harmonic transition-state theory on RPBE//rev-vdW-DF2 gives the reaction Ir(CH2CHCHCH2)(Cp)* → Ir(CH2CHCHCH2)* + (Cp)* on Ir(100) (remark: no saddle was found on the path; the reactant is unbound in this method, so this means little) a log₁₀ of the forward rate constant k<sub>f</sub> (s⁻¹) at 200 °C of 10.4, a log₁₀ of the forward rate constant k<sub>f</sub> (s⁻¹) at 300 °C of 10.9 and a log₁₀ of the forward rate constant k<sub>f</sub> (s⁻¹) at 400 °C of 11.2.
harmonic transition-state theory on optB88-vdW//rev-vdW-DF2 gives the reaction Rh(acac)(cod)* + O* → Rh(CH3C(O)CHC(CH2)O)(cod)* + OH* on Rh(211) (acac: acetylacetonate, cod: 1,5-cyclooctadiene) (remark: the same calculation in rev-vdW-DF2 missed its lab check on barriers; the barrier may be too low, as DFT didn't follow the whole path; the barrier may be far too high, as the path may not begin at the reactant's lowest pose) a log10 of the forward rate constant in site⁻¹ s⁻¹ at 200 °C and unit coverages of 1.9, a log10 of the forward rate constant in site⁻¹ s⁻¹ at 300 °C and unit coverages of 3.8, a log10 of the forward rate constant in site⁻¹ s⁻¹ at 400 °C and unit coverages of 5.1 and a 300 °C reverse rate constant per site at unit coverages, log10(k/s⁻¹) of -0.9.